First-principles data

| Formula | Symmetry | System | Method | Result |
|---|---|---|---|---|
| ScYSb(100) slab | P4/nmm | film thickness 10.7 Å | r2SCAN+SOC | specific surface energy 1.23 J/m2 |
| NbS2H | - | selenium at the sulfur position in a sheet, 1 of 18 replaced | r²SCAN | substitution energy 0.24 eV |